DFT-r2SCAN predicts that cubic TiRu2Ge (space group #225) (at 300 K) has a third- to second-order force ratio F_3/F_2 in percent at classical thermal displacements of 11, a four-phonon percentage of the total scattering rate of heat-carrying phonons of 8 and a coherence contribution to lattice thermal conductivity in percent of 0.00.
DFT-r2SCAN predicts that monoclinic Ta2La2O7F2 (space group #12) (at 600 K) has a third- to second-order force ratio F_3/F_2 in percent at classical thermal displacements of 19, a four-phonon percentage of the total scattering rate of heat-carrying phonons of 10 and a coherence contribution to lattice thermal conductivity in percent of 21.
DFT-r2SCAN gives monoclinic CrP2O8 (space group #15) (at 300 K) a third- to second-order force ratio F_3/F_2 in percent at classical thermal displacements of 14, a four-phonon percentage of the total scattering rate of heat-carrying phonons of 18 and a coherence contribution to lattice thermal conductivity in percent of 7.
DFT-r2SCAN predicts that tetragonal PdK2H4 (space group #139) (at 300 K) has a third- to second-order force ratio F_3/F_2 in percent at classical thermal displacements of 24, a four-phonon percentage of the total scattering rate of heat-carrying phonons of 16 and a coherence contribution to lattice thermal conductivity in percent of 7.